1. wurtzite aluminum nitride (P63mc, no. 186), Zr substitutional on Al paired with the H interstitial, charge +1, spin 1/2, about Cs symmetry, nucleus: N with 4 Al at 1.89 to 1.90 Å, 2.29 Å from the atom with the most spin: r²SCAN on HSE06 geometries (remark: this charge is never the stable one) e²Qq/h (¹⁴N) -0.10 MHz, net unpaired spin inside the atomic Voronoi polyhedron 0.069 electrons